We ran ωB97M-V/SMD//B3LYP-D4 on the wet chemical oxidation of the In-As bond in InAs (cluster model In(OH)₂(H₂O)-AsH₂) by aqueous H₂O₂ (4 further explicit waters, etchant at 1 mol/L, multistep oxidation) (remark: this method missed its lab check; B3LYP-D4 and ωB97M-V disagree, so the saddle may be misplaced; probably too high, as this functional overestimates saddles with a long O-O bond; the metal has fewer neighbors than in many solids, so may react far more easily than its film; the metal may hold too few waters; ωB97M-V's barriers on metals are below measured ones) and found that its gas-phase electronic contribution to the activation free energy at 25 °C is 152.5 kJ/mol, its continuum solvation term of the activation Gibbs energy ΔG‡ at 25 °C is -15.7 kJ/mol, its ΔZPE‡ at 25 °C is -10.7 kJ/mol, its thermal enthalpy term in the activation free energy at 25 °C is 2.6 kJ/mol and its ΔG‡ − ΔH‡ at 25 °C (entropic term, −TΔS‡) is -5.0 kJ/mol.

We ran ωB97M-V/SMD//B3LYP-D4 on the aqueous oxidation of the Si-H bond of Si(OH)3-H by peracetic acid with HF (3 further explicit waters, etchant at 1 mol/L, its parts already together, multistep oxidation) (remark: this method missed its lab check) and found that its gas-phase electronic contribution to the activation free energy at 25 °C is 10.1 kJ/mol, its continuum solvation term of the activation Gibbs energy ΔG‡ at 25 °C is 30.0 kJ/mol, its ΔZPE‡ at 25 °C is 7.4 kJ/mol, its thermal enthalpy term in the activation free energy at 25 °C is -4.1 kJ/mol and its ΔG‡ − ΔH‡ at 25 °C (entropic term, −TΔS‡) is 59.8 kJ/mol.